DFT results

Calculations on ordered CuIn0.5Ga0.5S2 in I-4 with r2SCANh yield a ΔE_f of -0.72 eV atom⁻¹.